According to r2SCAN, half-Heusler MnAuSb (remark: not the ground state) has a lowest Γ-point phonon frequency excluding acoustic modes (imaginary reported as negative) of 125.3 cm⁻¹.
According to PBE+D3(BJ), InB<sub>2</sub>As<sub>3</sub> (space group #164) has a density ρ of 5.780 g/cc, a mean distance to the closest neighbouring atom of 2.133 Å, a cell parameter a of 3.375 Å, a c-axis length of 21.04 Å and a mean distance between the In site and its first-shell neighbors of 2.448 Å.
According to LDA, CuInO<sub>2</sub> (copper indium oxide) (space group #99) has a near-Fermi-level density of states (DOS, window half-width ≈ 0.2 eV) of 0.280 states/eV per atom and a mean Fermi velocity ⟨v<sub>F</sub>⟩ of 5.848 10⁵ m/s.
According to CHGNet 0.3.0 (machine-learned potential), ZrTi<sub>2</sub>N<sub>3</sub> (zirconium titanium nitride) (space group #12) (-1.2% biaxial strain in the (010) plane) has an E<sub>strained</sub> − E<sub>unstrained</sub> of 2.525 meV atom⁻¹ and a mean in-plane stress σ<sub>∥</sub> (positive = tensile) of -3.291 GPa.
According to Stillinger-Weber (force field), Cd<sub>6</sub>S<sub>3</sub>Se<sub>2</sub>Te (space group #8) (+0.5% uniaxial strain along [100]) has an E<sub>strained</sub> − E<sub>unstrained</sub> of 0.188 meV atom⁻¹ and a uniaxial stress (tension positive) of 0.426 GPa.
According to PBE, alpha-Si<sub>3</sub>N<sub>4</sub> (space group #159) has a total (electronic + ionic) dielectric constant of 8. Experimentally, it has a static permittivity of 7.68 (α, CVD, at 35 GHz, density 3.15 g/cm3).
According to PBEsol, Sc<sub>3</sub>Ga<sub>2</sub>AlN<sub>6</sub> (scandium gallium aluminum nitride) (space group #8) (+0.8% biaxial strain in the (100) plane) has a calculated band gap of 2.3 eV.
At the PBE level, LiRuF<sub>6</sub> (lithium ruthenium fluoride) (space group #148) shows a maximum atom-resolved spin moment of 2.088 μ_B.
According to HSE06, Sn5Ge7 (space group C2) (-1.5% biaxial strain in the (010) plane) has a calculated band gap of 0.3 eV.
At the HSE06@PBE level, Ga<sub>5</sub>AlP<sub>3</sub>As<sub>3</sub> (space group #25) (+2% uniaxial strain along [001], other dimensions held) shows a calculated E<sub>g</sub> (direct) of 1.946 eV.
According to PBE, Ta<sub>2</sub>NbVO<sub>10</sub> (tantalum niobium vanadium oxide) (space group #6) (-1.5% uniaxial strain along [001]) has a longest center-to-vertex distance in the Ta coordination polyhedron of 2.223 Å and an average strain perpendicular to the loading direction of 0.559 %.
According to PBEsol, an ultrathin sheet of ordered W<sub>0.5</sub>Mo<sub>0.5</sub>O<sub>3</sub> (-0.75% biaxial strain in its plane) (remark: doubtful) has an EA of 7.1 eV.